Calculated properties

## Ba-Co-Rh-Pb compound Ba$_{2}$Co$_{3}$Rh$_{3}$Pb$_{4}$ (space group No. 191), superlattice with a 1 + 1 repeat
LDA (VWN) results
theoretical E$_{gap}$: 0.00 eV

## strontium iridium rhodium boride (SrIrRhB$_{2}$) (space group No. 22), superlattice with a 1 + 1 repeat
PBEsol+DMFT results
theoretical E$_{gap}$: 0.00 eV

## Nb-W-Al compound Nb$_{2}$WAl (space group No. 123)
HSE06 hybrid DFT results
theoretical E$_{gap}$: 0.00 eV

## Au-Al-Sn compound AuAlSn (space group No. 59), superlattice with a 2 + 2 repeat
r2SCAN meta-GGA results
theoretical E$_{gap}$: 0.00 eV

## GaP (space group P42/mnm)
SCAN0 results
theoretical E$_{gap}$: 2.65 eV
observed: GaP (phase not stated): band gap = 2.24 eV (indirect, fundamental absorption edge)

## niobium molybdenum sulfide (NbMoS$_{4}$) (space group No. 166), superlattice with a 1 + 1 repeat
rev-vdW-DF2 results
theoretical E$_{gap}$: 0.00 eV

## Ge1 Mg2 N4 Si1 (space group No. 82)
revTPSS results
theoretical E$_{gap}$: 3.47 eV

## Fe-Co-Ni-W compound Fe$_{2}$CoNi$_{4}$W (space group No. 123), superlattice with a 1 + 1 repeat
HSE06 hybrid DFT results
theoretical E$_{gap}$: 0.00 eV

## Li3AgH4S4 (space group P2)
HSEsol results
theoretical E$_{gap}$: 3.84 eV

## 1T-vanadium ditelluride (space group No. 164)
PBEsol+DMFT results
theoretical E$_{gap}$: 0.00 eV

## Pb3 S1 Se1 Sn3 Te4 (space group No. 1), superlattice with a 2 + 2 repeat
r2SCAN meta-GGA results
theoretical E$_{gap}$: 0.26 eV

## Be1 Cd1 Mg1 S1 Se2 (space group No. 25), superlattice with a 1 + 1 repeat
HSE06 hybrid DFT results
theoretical E$_{gap}$: 2.73 eV

## PdPtSi (space group P4/nmm)
HSE06 hybrid DFT results
theoretical E$_{gap}$: 0.00 eV

## Ba-Hg-Sn compound Ba$_{2}$HgSn (space group No. 123)
AM05 results
theoretical E$_{gap}$: 0.00 eV

## Ag1 Cd1 Na1 S1 Se1 (space group No. 156), superlattice with a 2 + 2 repeat
HSE06 hybrid DFT results
theoretical E$_{gap}$: 0.66 eV

## Nb-Cu-Ni compound NbCuNi (space group No. 28), superlattice with a 2 + 2 repeat
r2SCAN meta-GGA results
theoretical E$_{gap}$: 0.00 eV

## titania (space group No. 141)
DD-RSH-CAM results
theoretical E$_{gap}$: 7.21 eV
observed: TiO2 (phase not stated): band gap = 3.05 eV (above 800 K)

## Ag1 As2 Cu1 S2 (space group No. 14), superlattice with a 2 + 2 repeat
SG4 results
theoretical E$_{gap}$: 0.00 eV

## Zr8Rh2CuAg (space group Pmma), 2 + 2 superlattice
r2SCAN meta-GGA results
theoretical E$_{gap}$: 0.00 eV

## silver aluminum gallium sulfide (Ag$_{2}$AlGaS$_{4}$) (space group No. 156), superlattice with a 3 + 3 repeat
HSE06 hybrid DFT results
theoretical E$_{gap}$: 1.76 eV

## USbAsO6 (space group C2/m), 2 + 2 superlattice
mTASK results
theoretical E$_{gap}$: 1.32 eV

## niobium diselenide (space group No. 166)
HSE06+D3(BJ) results
theoretical E$_{gap}$: 0.00 eV
observed: NbSe2 (2H, P63/mmc): band gap = 0 eV (a metal, no gap)

## lithium thallium bromide (LiTlBr$_{4}$) (space group No. 12)
HSEsol results
theoretical E$_{gap}$: 2.00 eV

## Mn2CoRhZn4 (space group P4/mmm), 1 + 1 superlattice
DFT (PBEsol) results
theoretical E$_{gap}$: 0.00 eV